{"formula": "lanthanum palladium indium silicide La2Pd3InSi4", "sg": "P-4m2", "xc": "r²SCAN", "5d-projected electron count per La site in the occupied bands": 2.2, "barycentre of the filled part of the La 5d band referenced to the Fermi energy [eV]": -2.72, "4f-projected electron count per La site in the occupied bands": 0.2, "barycentre of the filled part of the La 4f band referenced to the Fermi energy [eV]": -1.94, "4d-projected electron count per Pd site in the occupied bands": 9.2, "barycentre of the filled part of the Pd 4d band referenced to the Fermi energy [eV]": -4.03}
{"formula": "Ti2Ni5Rh", "sg": "Pbam", "xc": "r²SCAN", "3d-projected electron count per Ti site in the occupied bands": 2.9, "barycentre of the filled part of the Ti 3d band referenced to the Fermi energy [eV]": -2.73, "3d-projected electron count per Ni site in the occupied bands": 8.8, "barycentre of the filled part of the Ni 3d band referenced to the Fermi energy [eV]": -2.05, "4d-projected electron count per Rh site in the occupied bands": 8.4, "barycentre of the filled part of the Rh 4d band referenced to the Fermi energy [eV]": -3.19}
{"formula": "Fe(N2H4)(PO4)", "sg": "Pccn", "xc": "r²SCAN", "3d-projected electron count per Fe site in the occupied bands": 5.7, "band center ε_3d − E_VBM of occupied Fe states [eV]": -4.40, "3p-projected electron count per P site in the occupied bands": 1.0, "band center ε_3p − E_VBM of occupied P states [eV]": -5.66, "2p-projected electron count per O site in the occupied bands": 5.1, "band center ε_2p − E_VBM of occupied O states [eV]": -3.49}
{"formula": "platinum rhodium telluride Pt2RhTe6", "sg": "P-31m", "xc": "r2SCAN+rVV10", "5d-projected electron count per Pt site in the occupied bands": 8.8, "barycentre of the filled part of the Pt 5d band referenced to the Fermi energy [eV]": -4.12, "4d-projected electron count per Rh site in the occupied bands": 8.3, "barycentre of the filled part of the Rh 4d band referenced to the Fermi energy [eV]": -2.84, "5s-projected electron count per Te site in the occupied bands": 1.9, "barycentre of the filled part of the Te 5s band referenced to the Fermi energy [eV]": -11.79}